formula & case & method & remark & result \\
\hline
a free-standing (111) film of 3 cation layers cut from polar orthorhombic (Pca21) Hf0.5Zr0.5O2 & polar axis c, Hf and Zr in alternate planes, 1×2 cell, with 1 × (O²⁻ added on the positive face and O²⁻ taken off on the negative face) per 91 Å² cell & r²SCAN+rVV10 & not checked against measurements; the k-mesh can miss a band edge & surface ionization energy at the positive end of the polarization 7.06 eV; IP on the negative side of the polarization 6.90 eV; E$_{vac}$ − E$_{CBM}$ at the positive polar face 2.81 eV; E$_{vac}$ − E$_{CBM}$ at the negative polar face 2.65 eV; calculated electronic band gap (counting any surface states) 4.2 eV \\
free-standing ZrO$_{2}$ slab (parent phase: polar orthorhombic Pca21, orientation: (001), cation layers: 8) & polar axis c, with 1 × (F⁻ added on the positive face and O replaced by F on the negative face) per 27 Å² cell & HSE06 on r²SCAN+rVV10 geometries & this method missed its lab check; the k-mesh can miss a band edge & ionization energy from the bulk VBM at the positive polar surface 7.38 eV; ionisation energy I from bulk E$_{v}$ at the surface with negative bound charge 8.24 eV \\
free-standing HfO$_{2}$ slab (parent phase: polar orthorhombic Pca21, orientation: (011), cation layers: 8) & polar axis c, in-plane lattice relaxed, with areas as cut, with 1 × (OH⁻ added on the positive face and H⁺ added on the negative face) per 37 Å² cell & one-shot HSE06 on r²SCAN+rVV10 orbitals and geometries & not checked against measurements; sensitive to the arrangement of H; the k-mesh can miss a band edge & surface ionization energy at the positive end of the polarization 7.85 eV; IP on the negative side of the polarization 6.83 eV; E$_{vac}$ − E$_{CBM}$ at the positive polar face 2.21 eV; E$_{vac}$ − E$_{CBM}$ at the negative polar face 1.19 eV; calculated electronic band gap (counting any surface states) 5.6 eV \\